Simulation summary

crystal & space group & case & method & remark & result \\
\hline
PtAu3 (11-20) surface & R-3m & slab thickness = 7.1 Å & HSE06 & - & calculated bandgap energy 0.00 eV \\
ZrSn3Se8 & P-1 & Cl_Se (site 1 of 4), 1 of 16 replaced & r2SCAN+rVV10 & - & calculated HOMO-LUMO energy gap ΔEHL 0.000 eV \\
Hf3Zr5Au8In4 & Amm2 & - & MACE-MPA-0 (machine-learned potential) & - & V/N 20.7 Å³/atom \\
Mo3C2Si & P6_3/mmc & Re_Mo (6-fold site), 1 of 24 replaced & r²SCAN & - & electronic density of states near the Fermi level (within about 0.4 eV) 0.660 states/eV per atom \\
InGaAlP3 (110) surface & Cmc2_1 & slab thickness = 3.9 Å & PBEsol+D3(BJ) & - & ionization potential (IP) 5.64 eV \\
ordered Mg0.6Zn0.4 (100) surface & Immm & slab thickness = 6.6 Å & r²SCAN & doubtful & electronic density of states near the Fermi level (within about 0.2 eV) 0.419 states/eV per atom \\
L12 PtCu3 (111) surface & - & slab thickness = 6.4 Å & LDA & doubtful & electronic density of states near the Fermi level (within about 0.2 eV) 0.390 states/eV per atom \\
Heusler HfPd2Sn & Fm-3m & - & HSE06 & doubtful: it includes the strain energy of another functional's geometry & E_f -0.89 eV per atom \\
Lu6WO12 & R-3 & S_O (next to 4 Lu), S doping level: 4.17% & r²SCAN & - & a-axis lattice constant 9.727 angstrom; lattice parameter c 9.166 angstrom; avg. dopant–NN distance (4 neighbors) 2.506 angstrom; ΔV_atom/V_atom 2.921 % \\
ScZrRuFe & F-43m & - & mBEEF & - & electronic density of states near the Fermi level (within about 0.2 eV) 0.430 states/eV per atom; Fermi-surface average of vF 6.327 10⁵ m/s \\
ScZnIn2 & - & (001) film, about 7 Å thick ({0001} on the underlying hexagonal axes), with Ga for the outermost In & HISS+SOC & - & electronic density of states near the Fermi level (within about 0.2 eV) 0.462 states/eV per atom \\
Sc6IrTe2 & P31m & Co_Ir, 1 of 6 replaced & HSE06 & doubtful: it includes the strain energy of another functional's geometry & substitutional energy 2.41 eV \\